DFT results

1. CoI6 in P-421c: r²SCAN+U (remark: the magnetic order is undecided) largest site-resolved magnetic moment 2.58 Bohr magnetons, μ_0M_s 0.00 T, E(lowest non-FM order) − E(FM) 0.0 meV per magnetic atom
2. CrCsICl2 in Pnma: r²SCAN+rVV10 largest site-resolved magnetic moment 3.37 Bohr magnetons, μ_0M_s 0.00 T, E(lowest non-FM order) − E(FM) -60 meV per magnetic atom
3. VCrO3F in Amm2: PBE+U largest site-resolved magnetic moment 2.43 Bohr magnetons, μ_0M_s 0.71 T, E(lowest non-FM order) − E(FM) 18 meV per magnetic atom
4. ZrU3Sb5 in P6_3/mcm: r²SCAN+rVV10 largest site-resolved magnetic moment 2.52 Bohr magnetons, μ_0M_s 0.40 T, abs(P(EF)) 72 %, E(lowest non-FM order) − E(FM) 7 meV per magnetic atom
5. spinel GaFe2O4: r2SCAN meta-GGA largest site-resolved magnetic moment 3.75 Bohr magnetons, μ_0M_s 1.43 T, abs(P(EF)) 100 %, E(lowest non-FM order) − E(FM) 13 meV per magnetic atom [lab value: saturation moment per atom 0.667 μB (spinel, slowly cooled)]
6. FeF4 in R-3: r²SCAN+U+rVV10 largest site-resolved magnetic moment 3.18 Bohr magnetons, μ_0M_s 0.00 T, E(lowest non-FM order) − E(FM) -14.8 meV per magnetic atom
7. YCo2Ge2 in I4/mmm: r2SCAN meta-GGA largest site-resolved magnetic moment 0.92 Bohr magnetons, μ_0M_s 0.00 T, abs(P(EF)) 0.0 %, E(lowest non-FM order) − E(FM) -30 meV per magnetic atom
8. VFeB2 in Pmma: r2SCAN meta-GGA largest site-resolved magnetic moment 2.02 Bohr magnetons, μ_0M_s 0.77 T, abs(P(EF)) 5 %, E(lowest non-FM order) − E(FM) 18 meV per magnetic atom
9. Ce2ScSi2 in P4/mbm: DFT (PBE) largest site-resolved magnetic moment 0.51 Bohr magnetons, μ_0M_s 0.14 T, abs(P(EF)) 59 %, E(lowest non-FM order) − E(FM) 6 meV per magnetic atom
10. URbF4 in Pbcm: r2SCAN meta-GGA (remark: the magnetic order is undecided) largest site-resolved magnetic moment 2.49 Bohr magnetons, μ_0M_s 0.33 T
11. NbMoF8 in Cmmm: r2SCAN meta-GGA largest site-resolved magnetic moment 1.44 Bohr magnetons, μ_0M_s 0.00 T, E(lowest non-FM order) − E(FM) -4 meV per magnetic atom
12. VTi in Pm-3m: DFT (PBE) largest site-resolved magnetic moment 1.62 Bohr magnetons, μ_0M_s 0.00 T, abs(P(EF)) 0.0 %, E(lowest non-FM order) − E(FM) -109 meV per magnetic atom